DFT results

CuZr (No. 221), biaxially strained by -1.5% in the (001) plane by DFT-PBE => DOS within ~0.2 eV of EF 1.391 states/eV per atom, average Fermi velocity 2.942 10⁵ m/s
AuYLiP2 (No. 47) by DFT-PBEsol => DOS within ~0.2 eV of EF 0.433 states/eV per atom